We ran HSE06@PBE on the 4H-ZnS(112̄0) surface (space group P6₃mc) (7.7-Å-thick slab) and found that its calculated band gap is 3.69 eV. Experiment gives bulk ZnS (4H, P63mc) a band gap of 3.85 eV.
We ran DFT (PBEsol) on In₄AlGaAs₄Sb₂ (space group C2) and found that its energy of mixing from In2AlAs2Sb and In2GaAs2Sb in the Imm2 structure is 0.577 meV/atom.
When In substituting for Mg in rutile MgF2 (space group P42/mnm) (1 in 8) is calculated with DFT (PBE) (remark: doubtful: the moment doesn't fit the electron count, so bands are partly filled on this k-mesh), the net spin moment of the cell is 0.631 μB and the largest spin moment on one atom is 0.281 μB.
When SiP2O7 (space group P21/c) is calculated with MACE-MPA-0 (machine-learned potential), the energy of formation is -2.40 eV per atom.